1. single adsorbed silver atom on a pseudomorphic silver double layer supported on Pt(111): GGA-PBEsol (remark: the added element's arrangement is assumed) nearest-neighbor Ag distance at the saddle point of the minimum-barrier hop 2.64 angstrom, vertical distance above the clean surface's outermost atom at the saddle of the minimum-barrier hop 2.12 angstrom, QTAIM (Bader) charge at the saddle point of the lowest-barrier hop 0.05 e, magnitude of the adatom's Hirshfeld spin moment at the transition state of the lowest-barrier hop 0.00 μB